Computed values

| compound | symmetry | system | theory | remark | result |
|---|---|---|---|---|---|
| Al₂PtV | P4/mmm | - | LDA (VWN) | - | density of states within about 0.2 eV of the Fermi level 0.683 states/eV per atom; mean Fermi velocity 3.288 10⁵ m/s |
| NiNb | P21/m | - | AM05 | - | density of states within about 0.2 eV of the Fermi level 1.081 states/eV per atom; mean Fermi velocity 2.990 10⁵ m/s |
| TiNbRu2 | Fm-3m | - | SCAN | doubtful | density of states within about 0.2 eV of the Fermi level 0.904 states/eV per atom |
| Zn₃Ir₂ | P-3m1 | - | r2SCAN | doubtful | density of states within about 0.2 eV of the Fermi level 0.519 states/eV per atom |
| ZrTaCGe | P-6m2 | - | r2SCAN | - | density of states within about 0.2 eV of the Fermi level 0.500 states/eV per atom |
| GaZnY | P6₃mc | under 4 GPa | PBEsol | - | density of states within about 0.2 eV of the Fermi level 0.169 states/eV per atom |
| ordered Sn₀.₅Ge₀.₅ | P-3m1 | -0.8% isotropic strain within the (0001) plane | LDA (VWN) | - | density of states within about 0.2 eV of the Fermi level 0.243 states/eV per atom; mean Fermi velocity 4.601 10⁵ m/s |
| Sn₂Cr | P6₂22 | - | LDA | not the ground state | density of states within about 0.2 eV of the Fermi level 0.804 states/eV per atom; spin polarisation near the Fermi level -3.88 %; largest spin moment on one atom 3.496 μB |
| Al₅CoLa | P4/mmm | under 6 GPa | M11-L | doubtful: the run may have ended in a false, metastable or unconverged electronic or spin state | density of states within about 0.2 eV of the Fermi level 0.252 states/eV per atom |
| Ag₂AuPt | R3m | - | AM05 | - | density of states within about 0.2 eV of the Fermi level 0.345 states/eV per atom; mean Fermi velocity 9.357 10⁵ m/s |
| MoSi2-type AlAu₂ | - | +0.8% uniaxial deformation along [110] | r2SCAN+D3(BJ)-ATM | - | density of states within about 0.2 eV of the Fermi level 0.226 states/eV per atom; mean Fermi velocity 12.21 10⁵ m/s; energy relative to the unstrained cell 0.366 meV/atom; uniaxial stress, positive in tension 0.911 GPa |
| ordered InP₀.₂Sb₀.₈ | R3m | +3% isotropic strain within the (0001) plane | BEEF-vdW | - | density of states within about 0.2 eV of the Fermi level 0.087 states/eV per atom; energy relative to the unstrained cell 14.20 meV/atom; mean in-plane stress, positive in tension 2.047 GPa |
| Rh₄Cr | I4/m | - | AM05+SOC | - | density of states within about 0.2 eV of the Fermi level 1.130 states/eV per atom; largest spin moment on one atom 1.916 μB; largest orbital moment on one atom, in size 0.017 μB |
| Sn2TaSe4Te2 | C2/m | +0.5% biaxial strain in the (001) plane | optB86b-vdW | - | density of states within about 0.2 eV of the Fermi level 0.505 states/eV per atom |
| Sc2NbGaC | P4/mmm | - | BEEF-vdW | - | density of states within about 0.2 eV of the Fermi level 0.634 states/eV per atom |
| SrSi₂ | P-3m1 | - | HISS | - | density of states within about 0.2 eV of the Fermi level 0.126 states/eV per atom |
| Ni2In3 | P-3m1 | +1% biaxial strain in the (11-20) plane | PBEsol | - | density of states within about 0.2 eV of the Fermi level 0.332 states/eV per atom; energy relative to the unstrained cell 1.914 meV/atom; mean in-plane stress, positive in tension 1.824 GPa |
| NiRh₄ | Immm | - | mBEEF | - | density of states within about 0.2 eV of the Fermi level 1.383 states/eV per atom |
| Ta4InGeN2 | P-6m2 | on the lattice of V4InGeN2 | TPSS | - | density of states within about 0.2 eV of the Fermi level 0.375 states/eV per atom |
| TaHf₃C₄ | Pmmm | - | r2SCAN | - | density of states within about 0.2 eV of the Fermi level 0.184 states/eV per atom; shear modulus (Hill average) 215.9 GPa; Young's modulus (Hill average) 513.9 GPa; Poisson's ratio (Hill average) 0.190; longitudinal speed of sound in a polycrystal 6.546 km/s; transverse speed of sound in a polycrystal 4.050 km/s |
| Pb₃Sn₂Si₃ | Cmm2 | ε_biax = +1% in the (001) plane, all other strains zero | r2SCAN | - | density of states within about 0.2 eV of the Fermi level 0.119 states/eV per atom; energy relative to the unstrained cell 1.948 meV/atom; mean in-plane stress, positive in tension 0.988 GPa |
| AuBa | P6₃/mmc | in the BaIr lattice | HSE06 | - | density of states within about 0.2 eV of the Fermi level 0.626 states/eV per atom; mean Fermi velocity 4.580 10⁵ m/s |
| GeSiC | Imm2 | - | PBEsol | - | density of states within about 0.2 eV of the Fermi level 0.107 states/eV per atom |
| SnPd₃Mg₂ | P-3m1 | - | PBEsol | - | density of states within about 0.2 eV of the Fermi level 0.349 states/eV per atom; shear modulus (Hill average) 36.43 GPa; Young's modulus (Hill average) 99.32 GPa; elastic constant C11 194.0 GPa; elastic constant C12 91.84 GPa; elastic constant C13 74.55 GPa |